Computed values

Ga$_{4}$MgLa (P6/mmm)
functional: r2SCAN meta-GGA
average partial charge on lanthanum by Bader partitioning: 1.36 e
average partial charge on magnesium by Bader partitioning: 1.53 e
average partial charge on gallium by Bader partitioning: -0.72 e